[GGA-PBEsol] Zr diffusion along the [1-210] symmetric tilt boundary with a (10-12) boundary plane in hcp Ru (remark: the same calculation in r2SCAN missed its lab check): E_m(Zr_Ru–V_Ru) along [1-210] = 2.52 eV, E_m(Zr_Ru–V_Ru) along [10-1-1] = 3.54 eV